PBEsol gives MnRhSb6 in C2/m a mean distance from the Rh site to its 6 nearest neighbours of 2.608 Å.